Task: estimate the derived from displacements and Berry phases for the dielectric response (r2SCAN+U) result for rhombohedral SrBiFeTiO6 (R3).
Answer: mean frequency of the polar vibrations 130 cm⁻¹

Task: estimate the derived from displacements and Berry phases for the dielectric response (r2SCAN) result for Gd5Sc3O12 (P-1).
Answer: mean frequency of the polar vibrations 121 cm⁻¹